First-principles data

We ran r2SCAN on CdK2P2Zn (P-6m2) and found that its formation energy per atom is -0.49 eV per atom. When Cs4KCuO2Se (P4/mmm) is calculated with MACE-MPA-0+D3(BJ) (machine-learned potential), the formation energy per atom is -1.12 eV per atom. We ran LDA on HfO8TiZr2 (Cmmm) and found that its formation energy per atom is -3.69 eV per atom. When F6K2LuNa (I4/m) is calculated with r2SCAN+SOC, the formation energy per atom is -3.56 eV per atom. When PtRh2V (P4/mmm) is calculated with PBEsol+SOC (remark: doubtful: it includes the strain energy of another functional's geometry), the formation energy per atom is -0.43 eV per atom. We ran HSE06 on Ba2CuAuO4 (C2/m) and found that its formation energy per atom is -1.51 eV per atom. When O8SnZr3 (P-43m) is calculated with PBEsol, the formation energy per atom is -3.04 eV per atom. We ran rSCAN on BBrCd2ClO3Rb (R3) (remark: doubtful: it includes the strain energy of another functional's geometry) and found that its formation energy per atom is -1.84 eV per atom. We ran r2SCAN on As3In4P (Cm) and found that its formation energy per atom is -0.38 eV per atom. We ran vdW-DF-cx on Ag5Ca (F-43m) and found that its formation energy per atom is -0.15 eV per atom. We ran LDA on AlIn4Sb5 (Imm2) and found that its formation energy per atom is -0.09 eV per atom. When AlCaIn (I4/mmm) is calculated with PET-OMat-S (machine-learned potential), the formation energy per atom is -0.29 eV per atom. When AuPdScSn (F-43m) is calculated with MS-PBEl, the formation energy per atom is -0.80 eV per atom. We ran PBEsol on As2LaNi2Zn (P-3m1) and found that its formation energy per atom is -0.71 eV per atom. When GaHg3Sr (I4mm) is calculated with PBEsol, the formation energy per atom is -0.39 eV per atom. We ran MACE-MPA-0 (machine-learned potential) on Zr3NbZn2 (P4/mmm) and found that its formation energy per atom is -0.17 eV per atom.